At the r²SCAN level, La4O5 (space group P-3m1, #164) shows a calculated direct band gap of 0.48 eV.

At the r2SCAN+rVV10 level, CdAg2GeTe4 (space group I-42m, #121) shows a calculated direct band gap of 0.10 eV.